1. β-phase Si3N4(0001) with surface group densities of 6.0 nm⁻² (NH2) and 6.0 nm⁻² (NH), reaction N-H* + N-Si(SiCl3)Cl2* → (N)2Si(SiCl3)Cl* + HCl (later ligand exchange; following N-H* + Si2Cl6 → N-Si(SiCl3)Cl2* + HCl; the grafted Si is bonded to one NH of the surface; SiCl3 = trichlorosilyl), 1.50 nm² cell: RPBE//r2SCAN+rVV10 (remark: r2SCAN+rVV10 missed its lab check on barriers; may be largely strain; the saddle may be that of another motion) activation barrier (largest rise from a minimum to a saddle) 1.55 eV
2. hydroxylated α-Al2O3(0001), with 15.3 bridging OH per nm², reaction O-H* + O-Ta(OH)4* → (O)2Ta(OH)3* + H2O (condensation; following O-H* + TaCl5 → O-TaCl4* + HCl and then O-TaCl4* + H2O → O-TaCl3(OH)* + HCl and then O-TaCl3(OH)* + H2O → O-TaCl2(OH)2* + HCl and then O-TaCl2(OH)2* + H2O → O-TaCl(OH)3* + HCl and then O-TaCl(OH)3* + H2O → O-Ta(OH)4* + HCl; the grafted Ta is bonded to one O and two OH of the surface), 1.37 nm² cell: rev-vdW-DF2//r2SCAN+rVV10 (remark: not checked against measurements) activation barrier 0.48 eV, reverse barrier (from the adsorbed products) 0.08 eV, overall barrier (largest rise from any state to a later one, desorption included) 0.69 eV
3. Si(111) with a single hydrogen atom chemisorbed on each first-layer silicon atom, etch step (*Si)2SiI2 → the surface without it + SiI2(g) (SiI2 leaving; once the site has reacted with 1 HI), 1.15 nm² cell: r2SCAN+rVV10 (remark: this method missed its lab check on barriers; the saddle may be that of another motion) activation barrier 2.40 eV, overall barrier (largest rise from any state to a later one, desorption included) 2.90 eV
4. clean Ge(001)-2x1, reaction PH2C(CH3)3(g) → PHC(CH3)3* + H* (dissociative adsorption) at neighbouring atoms of two dimers in one row (bare Ge and bare Ge), 2.56 nm² cell: r2SCAN+rVV10 (remark: this method missed its lab check on barriers) activation barrier (from the adsorbed state) 0.83 eV, transition-state energy (relative to the separated reactants) -0.73 eV, reverse barrier 0.75 eV
5. α-cristobalite SiO2(101) with 4.9 single silanols per nm², reaction O-SiH(NMe2)2* + tBuOH → O-SiH(NMe2)(OtBu)* + HNMe2 (co-reactant's ligand exchange; following O-H* + SiH(NMe2)3 → O-SiH(NMe2)2* + HNMe2; the grafted Si is bonded to one O of the surface), 1.63 nm² cell: RPBE//r2SCAN+rVV10 (remark: r2SCAN+rVV10 missed its lab check on barriers; a higher saddle may lie on the way) activation barrier (from the adsorbed state) 1.41 eV, transition-state energy (relative to the separated reactants) 1.45 eV, reverse barrier (from the adsorbed products) 1.54 eV, overall barrier (largest rise from any state to a later one, desorption included) 1.45 eV
6. otherwise H-terminated Si(110), reaction PH2* + H* → PH* + H2(g) (elimination from an adsorbed fragment; the group's H leaves with the other site's H) at two bonded surface atoms (Ge-PH2 and Ge-H), 1.25 nm² cell: rev-vdW-DF2//r2SCAN+rVV10 (remark: not checked against measurements; its electronic state is in doubt) activation barrier 1.85 eV, overall barrier (largest rise from any state to a later one, desorption included) 1.99 eV